First-principles data

When Ta$_4$N$_5$ (I4/m) is calculated with DFT (r2SCAN), the LSPR quality factor −ε′/ε″ (λ = 633 nm) is 0.05 and the reflectance R at λ = 633 nm is 68 %.